First-principles data

tantalum mononitride (TaN) (P-62m, no. 189), vacancy-mediated migration of zirconium, substitutional on the Ta site, paired with V_Ta by PBEsol on r2SCAN geometries (remark: the same calculation in r2SCAN missed its lab check; may not be converged with the cell's size) → E_a for diffusion at constant c_v 3.86 eV
c-indium sesquioxide, titanium on the indium site paired with an indium vacancy defect, charge -2, on the In site with 6 O at 2.18 Å and the In site with 6 O at 2.13 to 2.23 Å, atom: Ti with 6 O at 1.82 to 2.23 Å, part of the defect by r2SCAN ΔSCF (remark: such values missed their lab check, which had only other elements) → ΔE_B(Ti 2p) relative to Ti_In (q = +1) -1.30 eV, initial-state contribution to the Ti 2p core-level shift relative to substitutional Ti on the In site in charge state +1 -1.43 eV, final-state contribution to the Ti 2p core-level shift relative to Ti on the In site in charge state +1 0.13 eV
4H-silicon carbide, arsenic on the silicon site paired with gallium on the silicon site, 4H polytype, charge 0, on the Si site with 4 C at 1.88 to 1.89 Å and the Si site with 4 C at 1.89 to 1.90 Å, atom: As with 4 C at 1.89 to 1.93 Å, part of the defect by HSE06 ΔSCF on r2SCAN geometries (remark: such values missed their lab check) → ΔE_B(As 3d) relative to As_Si (q = +1) -0.51 eV
(101) surface of α-cristobalite SiO2 with a single-silanol density of 4.9 nm⁻², etch step (*O)SiF3 + ClF3(g) → *OClF2 + SiF4(g) (ClF3 breaking the last Si-O back bond; once the site has reacted with 2 HF), cell area 1.63 nm² by r2SCAN+rVV10 → new O-Cl bond length in the product 1.79 angstrom
the reactant complex of the gas-phase protolysis W((CH3)3CN)2(N(CH3)2)2 + CH3OH → W((CH3)3CN)2(N(CH3)2)(CH3O) + HN(CH3)2, singlet by ωB97M-V//ωB97X-D3(BJ) (remark: not checked against measurements) → ΔH(298 K) relative to separated reactants -27.7 kJ mol⁻¹
Ir(111) (clean surface), O atom (bonded to C; O-C 1.18 Å; one of 4 alike) of intact adsorbed dicobalt hexacarbonyl tert-butylacetylene, 0.63 nm⁻² coverage by r2SCAN+rVV10 (remark: partly dissociated, with a bond stretched by over 18%; at best metastable, as a reacted form is lower) → height above the topmost non-hydrogen atom of the adsorbate-free surface 2.8 angstrom
Ge on Ga's site with added H near the interface of Al2O3 on GaN(0001), 3.5 Å into the GaN from interface 1, the Ga face, (0001), of GaN against Al2O3 by DFT-HSE06 (remark: one site in one model; this method missed its lab check) → one third of the trace of the 73Ge hyperfine tensor A, atom with the most spin, charge state +1 -329.9 MHz
the reaction NiCp(NO)* + H* → Ni(NO)* + CpH* on Al-terminated Ni2Al3(10-11) by harmonic transition-state theory on rev-vdW-DF2 (remark: this method missed its lab check on barriers; probably too high; only an estimate, as no saddle converged) → base-10 logarithm of the per-site forward rate constant in s⁻¹ at 200 °C and unit coverages -8.4, base-10 logarithm of the per-site forward rate constant in s⁻¹ at 300 °C and unit coverages -4.5, base-10 logarithm of the per-site forward rate constant in s⁻¹ at 400 °C and unit coverages -1.7